Calculated properties

Se (Pbam), (110) surface, 14.5 Å film / LDA / work function Φ 5.13 eV [measured: Se (gray, P3121): work function = 5.9 eV (listed as electronic, not thermal, work function)]
(010)-oriented orthorhombic HfW2TiO8 surface (Cmmm), d_slab = 6.9 Å / PBE / work function Φ 5.11 eV
(11-20)-oriented rhombohedral NiRu surface (R-3m), d_slab = 3.9 Å / PBE / work function Φ 4.52 eV
ZrNi, slab cut parallel to the (001) plane, approx. thickness 8 Å, Pt instead of the outermost Ni / PBE / work function Φ 4.19 eV
InBSb2 (P3m1), (11-20) surface, 6.1 Å film / LDA (remark: doubtful) / work function Φ 4.02 eV
IrO2 (P42/mnm), (100) surface, 11.2 Å film / PBE / work function Φ 5.96 eV
CrTaN2 (Cm), (010) surface, 6.2 Å film / LDA (remark: not the ground state) / work function Φ 3.77 eV
monoclinic VNbSe4 (P2/m), 2D slab, 2 ML / PBE+D3(BJ) / work function Φ 4.99 eV
(010)-oriented monoclinic TiAl surface (C2/m), d_slab = 7.3 Å / r2SCAN / work function Φ 3.45 eV
(001)-oriented orthorhombic CrB surface (Cmcm), d_slab = 4.3 Å / PBEsol / work function Φ 4.75 eV [measured: CrB (Cmcm): work function = 3.03 eV (298 K)]
(010)-oriented orthorhombic SrGa2In2 surface (Imm2), d_slab = 7.3 Å / PBE+D4 / work function Φ 3.88 eV
(010)-oriented orthorhombic HfZrTiN3 surface (Imm2), d_slab = 4.4 Å / revPBE / work function Φ 1.72 eV
Ta2W3Mo (Cmm2), (010) surface, 4.5 Å film / optB88-vdW / work function Φ 4.83 eV
(11-20)-oriented hexagonal RhCo surface (P-6m2), d_slab = 4.0 Å / revPBE / work function Φ 3.97 eV
GeBi2Te4, Pb dopant on a Bi site (PbBi) in a sheet, in-plane biaxial strain ε = +1%, substitution fraction 1/8 / PBE (remark: doubtful: the k-mesh, or the interpolation on it, may be too coarse) / work function Φ 4.46 eV
(001)-oriented cubic V4GaS8 surface, d_slab = 9.7 Å / PBE / work function Φ 5.14 eV
orthorhombic NiGe (Pnma), (100) surface, 10.6 Å film / PBEsol / work function Φ 4.69 eV
(010)-oriented orthorhombic TaNb2WO8 surface (Cmm2), d_slab = 3.5 Å / PBEsol / work function Φ 5.17 eV
(010)-oriented orthorhombic W3GeSi5 surface (Fmm2), d_slab = 20.5 Å / optB88-vdW / work function Φ 4.56 eV
monoclinic NbWS4 (Cm), 2D slab, 2 ML / PBE+D3(BJ) / work function Φ 5.92 eV
(010)-oriented monoclinic SnGeSb2Te5 surface (Cm), d_slab = 9.3 Å / r2SCAN / work function Φ 4.81 eV
PtTe2, vanadium dopant on a Pt site in a sheet, sublattice concentration 1/12 / PBE / work function Φ 4.70 eV
TiS2, 2D slab / LDA (remark: doubtful) / work function Φ 5.94 eV
(010)-oriented orthorhombic VRuO4 surface (Cmmm), d_slab = 10.0 Å / PBE / work function Φ 6.19 eV
CoNi2, slab cut parallel to the (0001) plane, approx. thickness: 12 Å, orientation: {111} (parent cubic basis), substitution: Cu for outermost Ni / optB88-vdW / work function Φ 5.18 eV
TiSnW2S4Se4, 2D slab / optB86b-vdW / work function Φ 5.79 eV
(110)-oriented tetragonal IrCuAl2 surface (P4/mmm), d_slab = 6.3 Å / PBE / work function Φ 4.65 eV
(10-10)-oriented hexagonal Ni2Ge surface (P63/mmc), d_slab = 10.3 Å / PBEsol / work function Φ 4.86 eV
(100)-oriented tetragonal CoPdGe surface (P4/nmm), d_slab = 3.6 Å / optB88-vdW / work function Φ 4.70 eV
WTe2, 2D slab / PBE / work function Φ 4.44 eV
(001)-oriented monoclinic GaNbSi2 surface (P21), d_slab = 5.0 Å / PBE / work function Φ 4.78 eV
(100)-oriented tetragonal Ag2NiSn surface (P4/nmm), d_slab = 8.3 Å / PBE / work function Φ 4.42 eV